First-principles data

We ran r2SCAN+SOC on CsBr3 (cesium tribromide) (P-1, triclinic) and found that its mean atomic volume is 48.0 Å³/atom.
We ran DFT (r2SCAN) on GaMoN2 (P3m1, trigonal) and found that its mean atomic volume is 11.6 Å³/atom.